Calculated properties

When orthorhombic intermetallic Ca2NiZn7 [C222] is calculated with HISS (remark: doubtful), the density of states N(E) averaged over approximately EF ± 0.4 eV is 0.324 states/eV per atom. When a (100) film of Sr2NiO3Cl (about 8 Å thick, with Co for the outermost Ni) is calculated with HSE, the largest on-site spin moment is 2.922 μB. When a K_La center (12-fold site) in tetragonal intermetallic La5Ag2Sn [I4/mcm] (1 of 20 replaced) is calculated with GGA-PBEsol, the density of states N(E) averaged over approximately EF ± 0.4 eV is 1.275 states/eV per atom. When Ge substituting for C in Nb4AlSnC2 [P-6m2] (1 in 8) is calculated with AM05, the density of states N(E) averaged over approximately EF ± 0.4 eV is 0.491 states/eV per atom. When the (11-20) face of trigonal LaAlSi2 (lanthanum aluminum silicide) [P-3m1] (10.4 Å slab) is calculated with HISS+SOC, the calculated electronic band gap is 0.00 eV. We ran r²SCAN on the (100) tetragonal intermetallic V5Al3 surface [I-4m2] (7.4 Å slab) and found that its γ_surf is 2.42 J/m^2. We ran HSE on the (100) surface of Pt4CuAl3 [Fmmm] (7.9 Å film) (remark: doubtful) and found that its work function Φ is 4.86 eV. When the (010) monoclinic Sc3GeTe2 surface [C2/c] (6.0 Å slab) is calculated with GGA-PBEsol, the density of states N(E) averaged over approximately EF ± 0.2 eV is 0.594 states/eV per atom. We ran GGA-PBEsol on the (110) cubic intermetallic RuPtZnAl surface [F-43m] (8.5 Å slab) and found that its γ_surf is 2.17 J/m^2. When trigonal CsSrBiBr6 (cesium strontium bismuth bromide) [P312] is calculated with r²SCAN, the Hill-averaged shear modulus GH is 3.25 GPa, the modulus of elasticity (Hill average) is 8.73 GPa, the stiffness matrix element C11 is 19.35 GPa, the stiffness matrix element C12 is 12.32 GPa and the stiffness matrix element C13 is 7.43 GPa. When the (11-20) surface of Zr2AlN [R-3m] (8.0 Å film) is calculated with r²SCAN+rVV10, the γ_surf is 2.13 J/m^2. We ran r²SCAN on a V_Ga^0 center in trigonal intermetallic Sc3Rh2PdGa3 [P31m] (27-atom simulation cell) and found that its density of states N(E) averaged over approximately EF ± 0.4 eV is 0.604 states/eV per atom. When the (10-10) hexagonal intermetallic MgPdGa surface [P-62m] (8.5 Å slab) is calculated with HSE, the calculated electronic band gap is 0.00 eV. When Sr2GeSe4 [Ama2] is calculated with GGA-PBEsol, the electron band mass is 0.41 mₑ. When the (100) tetragonal LaRhAsF surface [P4/nmm] (12.0 Å slab) is calculated with HSE (remark: doubtful: it includes the strain energy of another functional's geometry), the γ_surf is 0.93 J/m^2. We ran r²SCAN on a Br_O center in cubic perovskite BaMoO3 [Pm-3m] (1 of 24 replaced) (remark: doubtful: the cell's symmetry or starting geometry may have kept it from a lower structure) and found that its energy of substitution is 6.28 eV.